DFT results

1. orthorhombic MgAgZnGa₂ (space group No. 63): DFT-r2SCAN principal component of the electric field gradient at the zinc site 1.05 ×10²¹ V/m², asymmetry parameter of the electric field gradient at Zn 0.90, magnitude of CQ(Zn) 3.09 MHz, highest Zn NQR frequency 0.831 MHz, principal component of the electric field gradient at the gallium site 3.84 ×10²¹ V/m², asymmetry parameter of the electric field gradient at Ga 0.57
2. tetragonal BaSrRh₂Sn₂ (space group No. 99): DFT-r2SCAN principal component of the electric field gradient at the barium site -4.83 ×10²¹ V/m², asymmetry parameter of the electric field gradient at Ba 0.00, magnitude of CQ(Ba) 27.5 MHz, highest Ba NQR frequency 13.8 MHz, principal component of the electric field gradient at the strontium site 1.73 ×10²¹ V/m², asymmetry parameter of the electric field gradient at Sr 0.00
3. monoclinic MnH₂P₂O₇ (space group No. 15): r2SCAN+U principal component of the electric field gradient at the manganese site 5.53 ×10²¹ V/m², asymmetry parameter of the electric field gradient at Mn 0.75, magnitude of CQ(Mn) 44.1 MHz, highest Mn NQR frequency 12.2 MHz, principal component of the electric field gradient at the hydrogen site 2.40 ×10²¹ V/m², asymmetry parameter of the electric field gradient at H 0.13
4. orthorhombic V₄CAs₂ (space group No. 55): DFT-r2SCAN principal component of the electric field gradient at the carbon site -0.58 ×10²¹ V/m², asymmetry parameter of the electric field gradient at C 0.72, principal component of the electric field gradient at the arsenic site -8.27 ×10²¹ V/m², asymmetry parameter of the electric field gradient at As 0.70, magnitude of CQ(As) 62.2 MHz, highest As NQR frequency 33.5 MHz
5. C20H28Cl2CoN8O12 (space group P-1): r2SCAN+rVV10 principal component of the electric field gradient at the cobalt site -13.4 ×10²¹ V/m², asymmetry parameter of the electric field gradient at Co 0.74, magnitude of CQ(Co) 136 MHz, highest Co NQR frequency 27.4 MHz, principal component of the electric field gradient at the chlorine site 0.65 ×10²¹ V/m², asymmetry parameter of the electric field gradient at Cl 0.84
6. triclinic RaCo(SO₄)₂ (space group No. 2): r2SCAN+U principal component of the electric field gradient at the sulfur site -0.64 ×10²¹ V/m², asymmetry parameter of the electric field gradient at S 0.18, magnitude of CQ(S) 1.07 MHz, highest S NQR frequency 0.540 MHz
7. monoclinic NaPtCl₅ (space group No. 15): r2SCAN+rVV10 principal component of the electric field gradient at the sodium site -1.03 ×10²¹ V/m², asymmetry parameter of the electric field gradient at Na 0.73, magnitude of CQ(Na) 2.60 MHz, highest Na NQR frequency 1.41 MHz
8. rhombohedral Y₃ScIr₈ (space group No. 160): DFT-r2SCAN principal component of the electric field gradient at the scandium site -0.31 ×10²¹ V/m², asymmetry parameter of the electric field gradient at Sc 0.00, magnitude of CQ(Sc) 1.64 MHz, highest Sc NQR frequency 0.351 MHz
9. monoclinic Ge₃Se₂S (space group No. 12): DFT-r2SCAN principal component of the electric field gradient at the sulfur site 0.96 ×10²¹ V/m², asymmetry parameter of the electric field gradient at S 0.32, magnitude of CQ(S) 1.61 MHz, highest S NQR frequency 0.817 MHz
10. rhombohedral K₄Rh₃IrS₈ (space group No. 166): DFT-r2SCAN principal component of the electric field gradient at the rhodium site 2.55 ×10²¹ V/m², asymmetry parameter of the electric field gradient at Rh 0.07
11. Ag7MnF12 (space group P-1): r2SCAN+U principal component of the electric field gradient at the manganese site 1.11 ×10²¹ V/m², asymmetry parameter of the electric field gradient at Mn 0.69, magnitude of CQ(Mn) 8.88 MHz, highest Mn NQR frequency 2.47 MHz
12. orthorhombic BaSr₁₀Ca₂ (space group No. 69): DFT-r2SCAN principal component of the electric field gradient at the barium site -0.68 ×10²¹ V/m², asymmetry parameter of the electric field gradient at Ba 0.15, magnitude of CQ(Ba) 3.90 MHz, highest Ba NQR frequency 1.96 MHz, principal component of the electric field gradient at the calcium site -1.27 ×10²¹ V/m², asymmetry parameter of the electric field gradient at Ca 0.09
13. cubic CaLa₃Sb₄ (space group No. 221): r2SCAN+rVV10 principal component of the electric field gradient at the calcium site 0.00 ×10²¹ V/m², principal component of the electric field gradient at the lanthanum site -0.49 ×10²¹ V/m², asymmetry parameter of the electric field gradient at La 0.00, magnitude of CQ(La) 2.43 MHz, highest La NQR frequency 0.522 MHz
14. cubic Ba₂ScAsO₆ (space group No. 225): DFT-r2SCAN principal component of the electric field gradient at the barium site 0.00 ×10²¹ V/m², principal component of the electric field gradient at the scandium site 0.00 ×10²¹ V/m², principal component of the electric field gradient at the arsenic site 0.00 ×10²¹ V/m², principal component of the electric field gradient at the oxygen site 11.2 ×10²¹ V/m², asymmetry parameter of the electric field gradient at O 0.00, magnitude of CQ(O) 6.91 MHz
15. trigonal CsK₂Sc(PO₄)₂ (space group No. 164): DFT-r2SCAN principal component of the electric field gradient at the phosphorus site -2.60 ×10²¹ V/m², asymmetry parameter of the electric field gradient at P 0.00
16. monoclinic Ca₂ScTaN₄ (space group No. 10): DFT-r2SCAN principal component of the electric field gradient at the scandium site 1.63 ×10²¹ V/m², asymmetry parameter of the electric field gradient at Sc 0.07, magnitude of CQ(Sc) 8.69 MHz, highest Sc NQR frequency 1.86 MHz, principal component of the electric field gradient at the tantalum site -21.5 ×10²¹ V/m², asymmetry parameter of the electric field gradient at Ta 0.26